{"compound": "In₂SeS", "system": "Sb_S defect in a sheet, 11.1% Sb", "method": "PBEsol", "remark": "doubtful", "electron affinity [eV]": 5.7}
{"compound": "In2GaAs3", "space_group": "P3m1", "system": "(11-20) surface, 8.4 Å film", "method": "r2SCAN", "electron affinity [eV]": 3.9}
{"compound": "antifluorite Na₂S", "system": "(1 1 1)-oriented surface, 11.3 Å film", "method": "HSE03", "electron affinity [eV]": 1.4}
{"compound": "orthorhombic SnSiO₄", "space_group": "No. 65", "system": "(0 1 0)-oriented surface, 9.7 Å film", "method": "PBEsol", "electron affinity [eV]": 5.7}
{"compound": "MoWS₄", "system": "ultrathin sheet", "method": "PBEsol", "electron affinity [eV]": 4.0}
{"compound": "orthorhombic AlOCl", "space_group": "No. 59", "system": "ultrathin sheet, 2 layers", "method": "rev-vdW-DF2", "electron affinity [eV]": 2.3}
{"compound": "rhombohedral Sb₂S₃", "space_group": "No. 166", "system": "ultrathin sheet, 1 layer", "method": "r2SCAN+D3(BJ)", "electron affinity [eV]": 5.0}
{"compound": "tolbachite (CuCl2)", "space_group": "C2/m", "system": "sheet, 1 layer", "method": "PBE+D3(BJ)", "electron affinity [eV]": 6.4}